First-principles data

At the B3LYP-D4/C-PCM level, the first transition state in the aqueous cleavage of the Si-O bond of Si(OH)3-OH by water (1 further explicit water, in pure water, associative path; at this point: Si-O forms) shows a r(Si–O_leaving) of 1.666 angstrom, an imag. freq. (abs. value) of 92 cm⁻¹, a r(Si–O, forming) of 2.188 angstrom and an angle between the forming bond and the leaving-group bond of 82 degrees. According to r2SCAN+rVV10, the reaction N-H* + N-Zr(NMe2)3* → (N)2Zr(NMe2)2* + HNMe2 (later ligand exchange; following N-H* + Zr(NMe2)4 → N-Zr(NMe2)3* + HNMe2; the grafted Zr is bonded to one NH and one NH2 of the surface) on β-Si3N4(0001) with NH2 at 6.0 × 10¹⁴ cm⁻² and NH at 6.0 × 10¹⁴ cm⁻² (cell area 1.50 nm²) (remark: not checked against measurements) has a ΔE_rxn to the separated products at the best site found of 0.45 eV. At the r2SCAN meta-GGA level, the Ga vacancy near the interface between Al2O3 and Ga-terminated GaAs(001) (interface 1 (Al2O3 on the upper cation-terminated (001) face of GaAs), 6.1 Å into GaAs, bonded to 4 As) (remark: one site in one model; a metastable level in HSE06; not converged with the cell's size; a broken-symmetry spin state; the same calculation in HSE06 missed its lab check) shows an ε(-1/-2) − E_VBM, GaAs of 0.14 eV. According to r2SCAN-D4//ωB97X-D3(BJ), an intermediate of the gas-phase ligand exchange NbH3Cp2 + AlCl3 → NbH3CpCl + AlCpCl2 (spin multiplicity 1, containing both the breaking and the forming bonds) (remark: not checked against measurements) has an enthalpy minus the summed enthalpies of the isolated reactants, all at 298 K of 25.3 kJ/mol. At the r2SCAN meta-GGA level, interstitial O in amorphous In-Ga-Zn oxide (In:Ga:Zn = 2:1:2) (remark: a learned potential made the glass; not checked against measurements; it may sooner change its charge at some sites; a lower hop is often missed) shows a standard deviation over sites of the lowest single-hop barrier (charge -2, the spare oxide ion moves on) of 0.24 eV. At the ωB97M-V with measured sublimation enthalpies level, the reaction Co(EtCp)2(g) + 14 H2O2(g) → Co(s) + 14 CO2(g) + 23 H2(g) (remark: this method missed its lab check) shows a change in enthalpy on reaction, ΔH, at 298 K of -38.45 eV. According to RPBE//rev-vdW-DF2, CH3CHCH2N(CH3)CH3* dissociating to CH3CHCHN(CH3)CH3* + H* on Al/Cu-terminated θ-CuAl2(101) has an E_a from the adsorbed reactant of 0.92 eV. At the r2SCAN with semicore states level, a Ga atom (bonded to 4 O at 1.83 to 1.88 Å) in amorphous InGaO_x (In/Ga = 1/2) (quenched, defect-free, sample ID 7) (remark: such values missed their lab check; a learned potential made the glass) shows a ⁷¹Ga C_Q of 25.1 MHz. At the PBEsol ΔSCF on r2SCAN+rVV10 geometries level, a Cl atom (in ClW; bonded to W) of reacted WCl5 (split into ClW (on Ta) and 4 × Cl (on Ta)) on Ta(110) (clean surface) (adsorbate coverage of 0.81 per nm²) (remark: not checked against measurements; other products may be lower) shows a ΔBE(Cl 2p3/2) vs. Cl bonded to H in HCl(g) (adsorbate-free surface work function Φ added) of -4.22 eV. At the HSE06 hybrid DFT level, H_i in 2H-tungsten(IV) sulfide (N↑ − N↓ equivalent to 0 μB at q = +1 and 1 μB at q = 0, higher-lying local minimum at q = +1) (remark: from an extrapolated curve; such values missed their lab check) shows a reorganisation energy λ for q = 0, starting at the q = +1 equilibrium geometry of 0.72 eV. At the LAK on r2SCAN geometries level, an In atom (bonded to 5 O at 1.99 to 2.55 Å) in amorphous mixed oxide of indium, gallium and zinc in the atomic proportions 1:4:1 (quenched, defect-free, sample ID 3) (remark: such values missed their lab check, which had only other elements; a learned potential made the glass) shows a C_Q(¹¹⁵In) of -342 MHz. According to transition-state theory on rev-vdW-DF2 with r2SCAN+rVV10's prefactor, a single N adatom on bare NiAl(110) (remark: the same calculation in r2SCAN+rVV10 missed its lab check on barriers) has a single-path hopping rate in the most favourable direction at 25 °C of 1.2e-10 s⁻¹, a single-path hopping rate in the most favourable direction at 100 °C of 4.6e-06 s⁻¹, a single-path hopping rate in the most favourable direction at 250 °C of 0.79 s⁻¹ and a single-path hopping rate in the most favourable direction at 400 °C of 630 s⁻¹. At the PBEsol on HSE06 geometries level, Ta_Si in zinc-blende SiGe (an ordered alloy, charge 0, spin 1/2, about D2d symmetry, nucleus: Si with 4 Ge at 2.39 to 2.40 Å, 7.87 Å from the atom with the most spin, mean of 8 alike) shows a spin density integrated over the atom's Voronoi cell of 0.002 electrons. At the LAK on r2SCAN geometries level, a Ga atom (bonded to 4 O at 1.83 to 1.87 Å) in amorphous In-Ga-Zn oxide (In:Ga:Zn = 1:3:6) (defect-free, quenched sample 8) (remark: such values missed their lab check; a learned potential made the glass) shows a ⁷¹Ga C_Q of 14.0 MHz. At the r2SCAN+rVV10 level, Y/Cl co-substituted polar orthorhombic ZrO2, Y at 6.25% of the cation sublattice and Cl at 3.12% of the anion sublattice (zero stress, single Zr30Y2O62Cl2 SQS cell, homogeneous polarization switching with polar and spacer layers interchanged) (remark: not checked against measurements) shows a total energy change on polarization reversal with the dopant configuration frozen of 55.9 meV per formula unit and a P_sp (half the switching charge along c) of 45.1 μC/cm2. According to rev-vdW-DF2, the elementary step Hf(NH3)Br4* → Hf(NH2)Br4* + H* at the Hf/N-terminated (100) surface of HfN (remark: this method missed its lab check; a much lower path may exist) has an E_a from the adsorbed reactant of 1.68 eV. According to rev-vdW-DF2 on r2SCAN+rVV10 geometries, one triplet O2 molecule in GeS2 in the amorphous state (remark: not checked against measurements; a learned potential made the glass; the search can miss sites where the gas takes an electron or reacts) has an E(host + gas) − E(host) − E(free gas) at the most stable site (median of 5 cells) of -0.22 eV. According to CCSD(T)//ωB97X-D3(BJ), the gas-phase dissociative ionization e⁻ + Mn(MeCp)(CO) → Mn(MeCp)⁺ + CO + 2 e⁻ (remark: not checked against measurements; spin-contaminated) has a thermodynamic threshold energy at 0 K of 7.19 eV. At the ωB97M-V/SMD//B3LYP-D4 level, the first transition state in the aqueous cleavage of the Si-O bond of Si(OH)3-OH by OH⁻ (4 further explicit waters, etchant at 1 mol/L, associative path; at this point: Si-O forms) shows a Si(central)–O(leaving) Wiberg index of 0.71, a charge of the central Si in Knizia's intrinsic atomic orbital scheme of 1.89 e, an IAO atomic charge on the departing O atom of -0.93 e and a WBI(Si–O, forming) of 0.22. According to DFT-LDA, rock salt-type AlN:Ga,Gd (12.5% Ga, 12.5% Gd, relative to all cations) (stress-free, Al36Ga6Gd6N48 SQS supercell, one configuration) (remark: the same calculation in r2SCAN+rVV10 missed its lab check) has a ΔE vs. wurtzite (B4) of 343.5 meV per formula unit. According to rev-vdW-DF2, CH3O adlayer on the Rh(100) surface (supercell area of 1.16 nm²) has a work function of the adsorbate-covered surface at 6.0 per nm² of 3.92 eV, a mean Bader charge per adsorbate at 6.0 per nm² of -0.45 e, a work function of the adsorbate-covered surface at 6.9 per nm² of 3.86 eV, a mean Bader charge per adsorbate at 6.9 per nm² of -0.45 e, a work function of the adsorbate-covered surface at 7.7 per nm² of 3.70 eV and a mean Bader charge per adsorbate at 7.7 per nm² of -0.45 e. According to HISS, a near-interface Si dangling bond with two O and one Si back-bonds at SiO2 on Si(111) (1.4 Å into the amorphous SiO2 from interface 1, total charge +1, reaction: Si-H + H in a bond of the channel → bare Si + H2) (remark: one path at one site in one model; the reactants have a lower arrangement; the same calculation in HSE06 missed its lab check) has an initial-state energy relative to the isolated neutral dangling bond, gas-phase H2 and a hole at the Si valence-band maximum of -1.16 eV. According to ωB97X-D3(BJ), gaseous Mn(OH)(acac) (name: (acetylacetonato)(hydroxo)manganese) has a Hirshfeld charge on Mn of 0.53 e, a q_Hirshfeld(OH) of -0.32 e, a net charge on the acac moiety from Hirshfeld population analysis of -0.21 e, a Hirshfeld spin population on the Mn atom of 4.67, a Hirshfeld spin density on the hydroxide ligand of 0.14 and a Hirshfeld spin population of the pentane-2,4-dionato ligand of 0.18. At the HSE06 on r2SCAN geometries level, a Zn atom (bonded to 4 O; to 5 O without the defect; 2.29 Å from the defect) at an O vacancy (charge 0; the missing O was bonded to 1 In and 3 Zn; nearest metals In at 1.9 Å, Zn at 2.0 Å, Zn at 2.3 Å, Zn at 2.4 Å and In at 2.9 Å) in amorphous InZnO_x (In/Zn = 1/1) (remark: such values missed their lab check; a learned potential made the glass; it may ionize in a larger cell) shows a C_Q(⁶⁷Zn) of 28.8 MHz.